crystal	system	method	remark	result
a-SiO2 with a surface OH coverage of 4.1 per nm²	(benzene)(1,3-cyclohexadiene)ruthenium adsorbed on a full inhibitor layer of (dimethylamino)trimethylsilane (bound by SiMe3(NMe2) + H* → SiC3H9* + C2H7N; 2.8 per nm²), less one molecule per cell,, 1.45 nm² supercell, gas pressure 10 Pa	transition-state theory on r2SCAN+rVV10	not checked against measurements; one patch of a glass that a learned potential made; the slab has a lower form; with estimated vibrations	log10 of the equilibrium fractional coverage by the intact molecule, ignoring reactions (250 °C) -8.0
amorphous Si3N4 with 4.3 NH2 and 4.3 NH per nm²	(cyclopentadienyl)tris(dimethylamido)hafnium adsorbed on a full inhibitor layer of benzotriazole (bound by benzotriazole + NH2* → C6H4N3* + NH3; 3.4 per nm²), 1.16 nm² cell, gas at 10 Pa	transition-state theory on HSE06-D3(BJ)//r2SCAN+rVV10	not checked against measurements; one patch of a glass that a learned potential made; the slab has a lower form; with estimated vibrations	log10 of the equilibrium fractional coverage by the intact molecule, ignoring reactions (250 °C) -8.3
bare Mo(110)	MoO2Cl2 adsorbed on a full inhibitor layer of trichloro(propyl)silane (bound by Si(nPr)Cl3 → SiC3H7* + 3 Cl*; 2.0 per nm²), 1.54 nm² cell, gas at 10 Pa	transition-state theory on optB88-vdW//r2SCAN+rVV10	not checked against measurements; it binds more strongly between the inhibitors; rates may be too high at low temperature; with estimated vibrations	log10 of the equilibrium fractional coverage by the intact molecule, ignoring reactions (400 °C) -8.0
pristine W(110)	tetrakis(ethylmethylamido)hafnium adsorbed on a full inhibitor layer of trimethoxy(propyl)silane (bound by Si(nPr)(OMe)3 → SiC5H13O2* + CH2O* + ½ H2; 2.0 per nm²), less one molecule per cell,, 1.48 nm² supercell, gas pressure 10 Pa	transition-state theory on optB88-vdW//r2SCAN+rVV10	not checked against measurements; the reference layer relaxed to a lower form; with estimated vibrations	log10 of the equilibrium fractional coverage by the intact molecule, ignoring reactions (250 °C) -2.2
bare Ru(0001)	HfCl4 adsorbed on a full inhibitor layer of diethyl disulfide (bound by Et2S2 → 2 C2H5S*; 2.5 per nm²), less one molecule per cell,, 1.57 nm² cell, gas at 10 Pa	transition-state theory on r2SCAN+rVV10	not checked against measurements; with estimated vibrations	log10 of the equilibrium fractional coverage by the intact molecule, ignoring reactions (250 °C) 0.0
clean TiN(100) surface	trimethoxy(phenyl)silane adsorbed, 1.16 nm² supercell, gas pressure 10 Pa	transition-state theory on optB88-vdW//r2SCAN+rVV10	not checked against measurements; crowded by its periodic images	log10 of the equilibrium fractional coverage by the intact molecule, ignoring reactions (250 °C) 0.0
a-Al2O3 with a surface OH coverage of 7.2 per nm²	bis(ethylcyclopentadienyl)ruthenium adsorbed on a full inhibitor layer of butylphosphonic acid (bound by BuPO3H2 + OH* → PC4H10O3* + H2O; 5.4 per nm²), less one molecule per cell,, 1.11 nm² supercell, gas pressure 10 Pa	transition-state theory on rev-vdW-DF2//r2SCAN+rVV10	not checked against measurements; one patch of a glass that a learned potential made; the reference layer relaxed to a lower form; the slab has a lower form; with estimated vibrations	log10 of the equilibrium fractional coverage by the intact molecule, ignoring reactions (250 °C) -8.1